Simulation summary

compound  symmetry  theory  bulk elastic modulus [GPa]
hafnium niobium carbide Hf3NbC4  R-3m  r2SCAN meta-GGA  262